First-principles data

Within r2SCAN, tetragonal La2Ni4AuGe3 (lanthanum nickel gold germanide) [P-4m2, no. 115] is found to have a plasma frequency of 3.93 eV, a √⟨v_F²⟩ of 3.71 ×10⁵ m/s, a ρ_0 × λ of 12.8 ×10⁻¹⁶ Ω m², a lowest plasma frequency ω_p of 2.61 eV, a largest principal plasma frequency of 4.45 eV and a product of bulk resistivity and mean free path (ρ_0λ) along the optimal axis of 10.2 ×10⁻¹⁶ Ω m².
monoclinic Ba4YbRu3O12 (barium ytterbium ruthenium oxide) [Cm, no. 8] was studied in r2SCAN, where its average Bader volume of Ba equals 22.7 Å^3, its average Bader volume of Yb equals 11.6 Å^3, its average Bader volume of Ru equals 10.0 Å^3 and its average Bader volume of O equals 12.9 Å^3.
Within r2SCAN, Tl2Ag2PdO6 [C2/m] is found to have a Pd 4d electron count per atom (filled states) of 7.9, a centroid of the occupied Pd 4d PDOS (E_VBM = 0) of -4.08 eV, an O 2p electron count per atom (filled states) of 4.9 and a centroid of the occupied O 2p PDOS (E_VBM = 0) of -3.26 eV.
Within r2SCAN, hexagonal intermetallic Zr2TaCu6 [P6/mmm, no. 191] (remark: metallic, and in good metals electrons carry most of the heat) is found to have a bulk-to-shear modulus ratio of 2.35, a longitudinal speed of sound of 5.00 km s⁻¹, a shear wave velocity of 2.61 km s⁻¹, a Debye velocity of 2.92 km s⁻¹, a characteristic Debye temperature Θ of 357 K and a minimum lattice thermal conductivity of 0.96 W/mK.
CuAl3 [P42/n] was studied in r2SCAN, where its average Bader volume of Cu equals 24.9 Å^3 and its average Bader volume of Al equals 11.6 Å^3.
rhombohedral NaNdS2 (sodium neodymium sulfide) [R-3m, no. 166] was studied in r2SCAN, where its n-type DOS effective mass equals 1.3 m₀, its conduction-band effective DOS at 300 K equals 3.9e+19 cm⁻³, its CB1–CB2 separation equals 2.56 eV, its hole eff. mass equals 1.4 m₀, its m*_DOS,h equals 4.3 m₀ and its N_V (300 K) equals 2.2e+20 cm⁻³.
monoclinic C6H6N2O8U [Pc, no. 7] was studied in r²SCAN+rVV10, where its bulk-to-shear modulus ratio equals 1.81, its longitudinal speed of sound equals 3.62 km s⁻¹, its shear wave velocity equals 2.04 km s⁻¹, its Debye velocity equals 2.27 km s⁻¹, its characteristic Debye temperature Θ equals 311 K and its minimum lattice thermal conductivity equals 0.91 W/mK.
Within r²SCAN+rVV10, monoclinic intermetallic Ba3SrNi [Cc, no. 9] is found to have a formation energy from the elements of 0.03 eV per atom.